- alpha-quartz silica, Te_O defect, M_tot = 2 μ_B at q = +2, M_tot = 1 μ_B at q = +1, metastable state at q = +2: HSE06 (remark: one vibration describes it poorly; such values missed their lab check) SHR in charge state +2, from the geometry of charge state +1 40, accepting-mode phonon energy ħΩ for charge state +2, along the +2/+1 configuration coordinate 51 meV, SHR in charge state +1, from the geometry of charge state +2 46, accepting-mode phonon energy ħΩ for charge state +1, along the +2/+1 configuration coordinate 32 meV
- β-silicon nitride, Hᵢ defect, M_tot = 0 μ_B at q = +1, M_tot = 1 μ_B at q = 0, metastable state at q = +1: HSE06 (remark: a lower electronic state was found; one charge is never the lowest (negative U); one vibration describes it poorly; from an extrapolated curve; such values missed their lab check) SHR in charge state 0, from the geometry of charge state +1 41
- monoclinic HfO2 [P21/c], interstitial H, net spin 1 μB at charge 0 and 0 μB at charge -1: HISS (remark: one charge is never the lowest (negative U); one vibration describes it poorly; such values missed their lab check) SHR in charge state 0, from the geometry of charge state -1 53, accepting-mode phonon energy ħΩ for charge state 0, along the 0/-1 configuration coordinate 32 meV, SHR in charge state -1, from the geometry of charge state 0 48, accepting-mode phonon energy ħΩ for charge state -1, along the 0/-1 configuration coordinate 41 meV, luminescence band width at 0 K for capture of an electron by the defect with charge 0 0.61 eV